formula	symmetry	functional	result
YMgRh2	Fm-3m	r2SCAN meta-GGA	nearest-neighbour Mg–Rh distance 2.83 Å; nearest-neighbour Y–Rh distance 2.83 Å
UCdCa2S6	R3, No. 146	r2SCAN+rVV10	density-of-states mass of conduction electrons 39 mₑ; CB effective density of states at 300 K 6.1e+21 per cm³; energy distance from the lowest conduction band to the next 0.16 eV; effective mass of holes 3.7 mₑ; density of states effective mass of holes 10 mₑ; VB effective density of states at 300 K 8.1e+20 per cm³
Bi2Cu2ZrO4Se2	I4/mmm	r2SCAN meta-GGA	second-order elastic constant C11 209 GPa; second-order elastic constant C12 108 GPa; second-order elastic constant C13 66.5 GPa; second-order elastic constant C33 154 GPa; second-order elastic constant C44 38.3 GPa; second-order elastic constant C66 87.0 GPa
Li2VCO7P	P21, No. 4	r2SCAN+U	magnetic moment on the vanadium atom 1.53 μB
Y2Rb2Te3S	P3m1, No. 156	r2SCAN+rVV10 shifted to the HSE06 gap	computed energy difference ΔE (absorption onset minus band gap) 0.97 eV; threshold energy for direct absorption of 10 per micrometer 2.89 eV; α at 589 nm (direct transitions only) 0.00 per μm; photovoltaic efficiency limit of a 0.5 μm film from direct optical transitions 4.4 %
Nb3AsTe3	P63/m, No. 176	r2SCAN meta-GGA	Nb 4d projected DOS at the Fermi level (states/eV per Nb atom) 0.65; As 4s projected DOS at the Fermi level (states/eV per As atom) 0.003; As 4p projected DOS at the Fermi level (states/eV per As atom) 0.10; Te 5s projected DOS at the Fermi level (states/eV per Te atom) 0.005; Te 5p projected DOS at the Fermi level (states/eV per Te atom) 0.11
AcLaK2O4	P2/m, No. 10	r2SCAN meta-GGA	computed minimum vertical band gap in the presence of SOC 3.77 eV
Pd5GeSb	P4/mmm, No. 123	r2SCAN meta-GGA	400–700 nm absorption cross section per volume of a sphere in water in the small-particle limit 18 μm²/μm³; 700–1350 nm absorption cross section per volume of a sphere in water in the small-particle limit 4.9 μm²/μm³
RuLa2Ca2	P4/mmm, No. 123	r2SCAN meta-GGA	nearest-neighbour La–Ru distance 2.73 Å; nearest-neighbour Ca–Ru distance 3.00 Å; smallest calcium–calcium separation d_min 3.86 Å
SnLi2	Cmcm, No. 63	r2SCAN meta-GGA	400–700 nm absorption cross section per volume of a sphere in water in the small-particle limit 11 μm²/μm³; 700–1350 nm absorption cross section per volume of a sphere in water in the small-particle limit 3.3 μm²/μm³
Li2NaCl3	I4/mmm, No. 139	r2SCAN meta-GGA	E(VB) − E(VB−1) 0.00 eV
C10H15CuN3O4	P-1, No. 2	r2SCAN+rVV10	magnetization M 0.00 Bohr magnetons per atom
C14H14AgN5O3	P2/c, No. 13	r2SCAN+rVV10 shifted to the HSE06 gap	threshold energy for direct absorption of 1 per micrometer 3.13 eV; computed energy difference ΔE (absorption onset minus band gap) 0.16 eV; threshold energy for direct absorption of 10 per micrometer 3.64 eV; α at 589 nm (direct transitions only) 0.00 per μm; photovoltaic efficiency limit of a 0.5 μm film from direct optical transitions 2.2 %
ZnPdEr	P-62m, No. 189	r2SCAN meta-GGA	unscreened free-carrier plasma energy ħω_p 3.97 eV; lowest principal unscreened plasma frequency 3.38 eV; energy of the lowest plasmon mode 12.93 eV; −ε′/ε″ (633 nm) 0.67; solar absorptance αs (opaque) 35 %; luminous transmittance of a 10 nm thick film 38 %
C17H14AgClN2O5	P21/m, No. 11	r2SCAN+rVV10	per-atom electron population of the occupied Ag(4d) states 9.8; VBM-referenced center of mass of the occupied Ag 4d partial DOS -2.08 eV; per-atom electron population of the occupied C(2p) states 2.7; VBM-referenced center of mass of the occupied C 2p partial DOS -5.24 eV; per-atom electron population of the occupied O(2p) states 4.7; VBM-referenced center of mass of the occupied O 2p partial DOS -3.82 eV
Dion–Jacobson layered perovskite Nb2BiCsO7	-	HSE06 hybrid DFT	computed band gap 3.96 eV